Within PBEsol on HSE06 geometries, a N substitutional in diamond (carbon) (charge 0, spin 1/2, about C3v symmetry, nucleus: C with 4 C at 1.53 to 1.55 Å, 2.35 Å from the atom with the most spin, mean of 3 alike) is found to have an isotropic ¹³C hyperfine coupling a of 33.9 MHz, an axial ¹³C hyperfine coupling b (A∥ = a + 2b) of 2.68 MHz and a net spin on the atom (in its Voronoi cell) of 0.028 electrons.
As on Si's site next to interstitial C in 4H-SiC [P63mc] (4H polytype, charge 0, spin 1/2, on the hexagonal site of Si, about Cs symmetry, nucleus: C with 1 C at 1.40 Å and 3 Si at 1.83 to 1.88 Å, 1.4 Å from the atom with the most spin) was studied in PBEsol on HSE06 geometries, where its isotropic ¹³C hyperfine coupling a equals -3.67 MHz, its axial ¹³C hyperfine coupling b (A∥ = a + 2b) equals 12.1 MHz and its net spin on the atom (in its Voronoi cell) equals 0.129 electrons.